Crystal	Functional	Remark	Static relative permittivity
amorphous Si56Zr24Al20 oxynitride with 50% N	r2SCAN meta-GGA	a learned potential made the glass	11.5
non-crystalline Sn23Ga10.3In2.1O64.6	r2SCAN meta-GGA	a learned potential made the glass	14.8
non-crystalline Ga22.7In8.5Si7.3O61.5	r2SCAN meta-GGA	a learned potential made the glass	11.6
non-crystalline Sn17.6Si8.8Zr4.7Ga2.7O66.2	r2SCAN meta-GGA	a learned potential made the glass	13.6
non-crystalline Al34.8Zr4.3O60.9	r2SCAN meta-GGA	a learned potential made the glass	9.84
amorphous Ga63Zn32Sn5 oxide	r2SCAN meta-GGA	a learned potential made the glass	11.9
non-crystalline Hf28.6Al11.7O29.9N29.9	r2SCAN meta-GGA	a learned potential made the glass	21.1
amorphous Sn52In31Si11Ga6 oxide	r2SCAN meta-GGA	a learned potential made the glass	12.9
non-crystalline Zn34.1Si6.8In4.5O54.5	r2SCAN meta-GGA	a learned potential made the glass	11.1
non-crystalline Si20P8.2Al4.6O67.3	r2SCAN meta-GGA	a learned potential made the glass	3.92
non-crystalline Sn22Ga9.2Zn5.5O63.3	r2SCAN meta-GGA	a learned potential made the glass	14.2
non-crystalline Hf25.3Si8O66.7	r2SCAN meta-GGA	a learned potential made the glass	14.7
non-crystalline SnGeSiTe (atomic ratio Sn:Ge:Si:Te = 15:19:16:50)	r2SCAN meta-GGA	a learned potential made the glass	29.1
non-crystalline Al35.8Hf3.5O60.7	r2SCAN meta-GGA	a learned potential made the glass	9.67
non-crystalline Zr16.2Al15.8Hf4O64	r2SCAN meta-GGA	a learned potential made the glass	17.4
non-crystalline GeAsSe (atomic ratio Ge:As:Se = 47:16:37)	r2SCAN meta-GGA	a learned potential made the glass	18.6
non-crystalline Sn28.1Zn7.9O64	r2SCAN meta-GGA	a learned potential made the glass	14.1
amorphous Hf55La36Ta9 oxide	r2SCAN meta-GGA	a learned potential made the glass	22.4
non-crystalline Hf27.7Zr5.7O66.7	r2SCAN meta-GGA	a learned potential made the glass	19.5
non-crystalline InGeTe (atomic ratio In:Ge:Te = 18:30:52)	r2SCAN meta-GGA	a learned potential made the glass	25.2
non-crystalline Al24.6Mg14.2Ta2.9O58.3	r2SCAN meta-GGA	a learned potential made the glass	9.61
non-crystalline Si22.9Al16.6O39.9N20.6	r2SCAN meta-GGA	a learned potential made the glass	7.53
non-crystalline AsTeSe (atomic ratio As:Te:Se = 31:5:64)	r2SCAN meta-GGA	a learned potential made the glass	11.6
non-crystalline GeSiTeSe (atomic ratio Ge:Si:Te:Se = 22:20:51:7)	r2SCAN meta-GGA	a learned potential made the glass	14.4